Simulation summary

monoclinic TiZrHf$_{2}$O$_{8}$ (#8) by r²SCAN -> lattice constant a 11.04 angstrom, unit cell dimension b 3.950 angstrom, unit-cell parameter c 7.869 angstrom, D$_{calc}$ 6.454 g/cm3, average nearest-neighbor distance 2.006 angstrom, conventional unit-cell parameter β 110.7 deg
monoclinic Cu$_{5}$Tl$_{3}$O$_{4}$ (#5) by PBEsol+U+D3(BJ) -> hole effective mass (harmonic mean over directions) 0.788 m₀
hexagonal Mo$_{2}$HfN$_{3}$ (#187), under biaxial strain of -2.4% in the (0001) plane by GGA-PBEsol -> mean atomic volume 10.0 Å^3/atom
cubic Sn$_{2}$Ir (#225) by GGA-PBE -> calculated band gap 0.00 eV [observed: band gap 0 eV (a metal, no gap)]
trigonal GaAgSSe (#156), at the lattice parameters of InGaSSe by PBE+D3(BJ) -> average nearest-neighbor distance 2.435 angstrom, ⟨d⟩ from the Ag site to its 4 NNs 2.525 angstrom
rhombohedral ordered CdSe$_{0.5}$Te$_{0.5}$ (#166) by BLYP -> mean atomic volume 28.2 Å^3/atom
hexagonal ordered CaS$_{0.5}$Se$_{0.5}$ (#187) by GGA-PBE -> mean atomic volume 30.8 Å^3/atom
Pd2TeSe (P-6m2), at 3 GPa by GGA-PBEsol -> volume change -3.706 %
rhombohedral ordered Sc$_{0.8}$Al$_{0.2}$N (#166), -0.5% [11$\bar{2}$0] uniaxial strain by PET-OMat-S (machine-learned potential) -> strain-induced change in total energy 0.286 meV per atom, longitudinal stress in uniaxial tension (+) or compression (−) -1.711 GPa
tetragonal CrHfBa$_{2}$O$_{6}$ (#139) by r²SCAN -> calculated gap between occupied and unoccupied bands at the sampled k-points (may overestimate the band gap, reported as 0 below 0.1 eV) 0.00 eV
trigonal LuLaO$_{3}$ (#156) by GGA-PBE (remark: without LO-TO splitting) -> ω$_{max}$(Γ) 512 1/cm
parkerite-type Bi$_{2}$Pd$_{3}$Se$_{2}$ by AM05 -> density of states N(E) averaged over approximately E$_{F}$ ± 0.4 eV 0.338 states/eV per atom